First-principles data

| crystal | space group | functional | result |
|---|---|---|---|
| PbCuP2O7 | P21/c | r²SCAN shifted to the HSE06 gap | refractive index at 589 nm in a direction 34° from the a axis 1.77; b-axis refractive index at 589 nm 1.81; refractive index at 589 nm at 11° to the c axis 1.83 |
| GaVO₃ | Pnma | r²SCAN+U | average spin moment per V atom including induced moments 2 Bohr magnetons |
| ordered Ba₀.₅Ca₁.₅Zn | C2/m | DFT (r2SCAN) | average volume per atom 35.9 Å³ per atom |
| potassium pentavanadate (K₃V₅O₁₄) | P31m | GW (G0W0@r²SCAN) | calculated direct band gap 3.87 eV; QP weight at the VBM 0.71; quasiparticle residue at the bottom of the conduction band 0.71 |
| C4H7BF2N2O2 | P21/c | r²SCAN+rVV10 | VB1–VB2 splitting 0.00 eV |
| La2NiRh3Sn4 | P-4m2 | DFT (r2SCAN) | average partial charge on lanthanum by Bader partitioning 1.60 e; average partial charge on nickel by Bader partitioning -0.44 e; average partial charge on rhodium by Bader partitioning -1.10 e; average partial charge on tin by Bader partitioning 0.13 e |
| Ag2GaAl | R3m | DFT (r2SCAN) | ε′(633 nm) -20; imaginary part of the dielectric constant at a wavelength of 633 nm 24 |
| BaSrCa₂Rh | P4/mmm | DFT (r2SCAN) | minimum calcium–rhodium bond distance d_min 2.88 Å; minimum barium–rhodium bond distance d_min 3.00 Å; minimum barium–strontium bond distance d_min 4.07 Å |